Simulation summary

MnGaLi2Se4 (P2/m) (treated as non-magnetic) was studied in PBEsol, where its unit-cell edge length a equals 6.386 Å, its lattice constant b equals 3.620 Å, its unit-cell parameter c equals 6.512 Å, its mass per unit volume equals 5.283 g/cm³ and its average nearest-neighbor distance equals 2.519 Å.